Simulation summary

At the HSE06 on r²SCAN geometries level, Cu_i at the 90° Ga-core Shockley partial in gallium antimonide GaSb (F-43m, #216) (Burgers vector 1/6⟨112⟩, line along ⟨110⟩, glide plane (111), core structure: glide set, with the double-period reconstruction, one defect per 17.3 Å of line) (remark: not checked against measurements; an electronic state is unsure) shows a most stable charge state (at the core, Fermi level at mid-gap) of 1 e, a most stable charge state (in the bulk, Fermi level at mid-gap) of 1 e and a transition level above the bulk valence band (+1/-1, in the bulk) of 0.69 eV.
At the HSE06 on r²SCAN geometries level, the Al vacancy at the As-core 30° Shockley partial in aluminum arsenide AlAs (F-43m, #216) (Burgers vector 1/6⟨112⟩, line along ⟨110⟩, glide plane (111), core structure: glide set, with its core atoms paired along the line, one defect per 16.1 Å of line) (remark: not checked against measurements) shows a most stable charge state (at the core, Fermi level at mid-gap) of -2 e, a most stable charge state (in the bulk, Fermi level at mid-gap) of -2 e, a transition level above the bulk valence band (+3/+1, in the bulk) of 0.50 eV, a transition level above the bulk valence band (+1/-1, in the bulk) of 0.79 eV, a transition level above the bulk valence band (-1/-2, in the bulk) of 1.03 eV and a transition level above the bulk valence band (-2/-3, in the bulk) of 1.37 eV.
At the r2SCAN level, an extra W atom in amorphous Zr2Al2O7 (Fermi level at mid-gap) (remark: not checked against measurements; a learned potential made the glass) shows a most stable charge state of 5 e.
At the r2SCAN level, an extra W atom in amorphous SiO2 of ordinary density, built by bond switching (Fermi level at mid-gap) (remark: not checked against measurements; the glass is a bond-switching model; no lower charge was tried) shows a most stable charge state of 0.00 e.